Computed values

With r2SCAN with half a core hole, we obtain for an O atom (neighbours Ga at 1.86 Å (which has 4 O), Ga at 1.88 Å (4 O), Zn at 2.05 Å (5 O)) in amorphous InGaZnO4 (defect-free, quenched sample 1, 1 eV broadening, energy scale calibrated to ZnO's measured peak) (remark: such values missed their lab check; a learned potential made the glass) a leading-edge position of the O K-edge XAS at σ$_{abs}$ = 0.25 Mb of 532.19 eV, an O K-edge XAS centroid (528–548 eV) of 539.03 eV, an energy position of peak 1 of 3 in the O K-edge X-ray absorption near-edge structure of 535.0 eV, an energy of the 2nd of 3 peaks in the O K-edge XANES of 538.3 eV and an energy position of peak 3 of 3 in the O K-edge absorption spectrum of 540.0 eV.